compound, system, functional, remark, ¹⁷O quadrupolar coupling constant C_Q [MHz]
amorphous InGaZnO₄ with a low mass density of 4.75 g cm⁻³, "O atom (bonded to 1 Ga and 2 Zn at 1.81 to 1.92 Å), defect-free, quenched sample 5", LAK on r2SCAN geometries, such values missed their lab check; a learned potential made the glass, 5.60